Simulation summary

With SCAN, we obtain for Si2SnGe in P2_1/m, #11 (remark: doubtful: it includes the strain energy of another functional's geometry) an energy of mixing from SiSn and SiGe in the R-3m structure of 26.54 meV/atom.
Calculations on Si4SnGe3 in P2_1/m, #11 with SCAN (remark: doubtful: it includes the strain energy of another functional's geometry) yield an energy of mixing from SiSn and SiGe in the R-3m structure of 20.05 meV/atom.
Calculations on Si4Sn3Ge in Pm with DFT-PBEsol yield an energy of mixing from SiSn and SiGe in the R-3m structure of 24.85 meV/atom.